Calculated properties

Crystal; Space group; Case; Theory; Remark; Result
diamond cubic Si; Fd-3m; Tc on Si's site, net spin 1 μB at charge 0 and 0 μB at charge -1; hybrid DFT (HSE06); "from an extrapolated curve; such barriers missed their lab check, and real ones can be far lower"; classical thermal barrier for hole capture from the 1D configuration-coordinate model, starting charge state -1 0.71 eV
F_O in amorphous In-Ga oxide (In:Ga = 2:1); -; mean across sites; HSE06 + transition-state theory with r2SCAN prefactors; "a learned potential made the glass; not checked against measurements; a lower hop is often missed; one hop doesn't show how mobile it is"; "log10 Γ for the lowest-barrier hop of F to another site, Γ in s⁻¹, q = +1, 100 °C -5.7; log10 Γ for the lowest-barrier hop of F to another site, Γ in s⁻¹, q = +1, 250 °C -0.3; log10 Γ for the lowest-barrier hop of F to another site, Γ in s⁻¹, q = +1, 400 °C 2.8"
Si dangling bond with N_3 back-bonding and an added H, near the Si3N4/GaN interface on the polar faces; -; 5.1 Å into amorphous Si3N4 from interface 2 (N face, (000-1), of GaN); DFT (r2SCAN); "one site in one model; a lower structure may be missing; a form with H as a separate proton is probably lower; not checked against measurements"; H binding energy (positive if bound) relative to interstitial H 1.8 Å into amorphous Si3N4, Fermi level at the VBM of GaN -2.17 eV
HfSiO4; I41/amd; B on Si's site next to Y on Hf's site, charge -1, spin 1/2, about Cs symmetry, nucleus: B with 4 O at 1.46 to 1.49 Å, part of the defect, 1.48 Å from the atom with the most spin; hybrid DFT (HSE06); in a test radical the isotropic part was over 25% off the all-electron value; "¹¹B Fermi contact term A_iso -20.9 MHz; dipolar hyperfine coupling T of ¹¹B (A∥ = a_iso + 2T) -2.94 MHz"
sandwich of non-crystalline SiO2 between tungsten (110) slabs enriched in oxygen by 1.8 atoms per nm²; -; "added O atom (bonded to 6 W at 1.96 to 2.68 Å; 3.6 Å into the electrode from the electrode's outer plane) at interstitial O (3.6 Å into the electrode from the electrode's outer plane) in a stack"; PBEsol ΔSCF on r2SCAN geometries; "atoms' shifts narrowly missed their lab check; one small model of the interface; the stack has a lower, rebuilt form"; O 1s CEBE (zero at E_F, scale calibrated to one measured line) 532.36 eV
the aqueous oxidation of the Si-Ge bond of Si(OH)3-GeH3 (a cluster model of SiGe) by H2SO5; -; 3 further explicit waters, etchant at 1 mol/L, its parts already together, multistep oxidation; PBE0-D3(BJ)/SMD//B3LYP-D4; "this method missed its lab check; the change with temperature is unreliable; ωB97M-V's barriers for Ge and SiGe are far above those from measured etch rates"; "per-bond log10 TST rate (rate in s⁻¹) for 1 M preassociated etchant at T = 80 °C 1.0; per-bond log10 TST rate (rate in s⁻¹) for 1 M preassociated etchant at T = 130 °C 1.2"
uncovered (111) face of rhodium; -; C atom (bonded to H, 2 C and Hf, and to Rh of the surface) of intact adsorbed HfCp(NMe2)3, areal coverage of 1.01 per square nanometer; RPBE ΔSCF on r2SCAN+rVV10 geometries; "not checked against measurements; partly dissociated, with a bond stretched by over 18%"; core-level C 1s binding-energy shift (relative to C bonded to H, 2 C and Hf in gaseous HfCp(NMe2)3, after adding the adsorbate-free surface's work function) -0.30 eV
H-containing amorphous SiBCN (8 at.% H, simulated as Si28B24N54C8H10); -; reaction Si-N + CH3OH → Si-OCH3 + H-N of one molecule with one Si-N bond, bond selected as typical, Si–N distance 1.79 Å, first shell of 4 N for the attacked Si and 3 Si for the leaving N, Si–N–Si angles involving the bond 114°, 132°; PBE0-D3(BJ) on r2SCAN+rVV10 geometries; "the glass is a bond-switching model; this glass's gap and easiest reactions may be those of defects; the attacked bond doesn't fully break"; "calculated electronic gap of the cell at k = 0 in the transition state (TS) 4.09 eV; calculated HOMO–LUMO gap of the product cell at Γ 4.18 eV"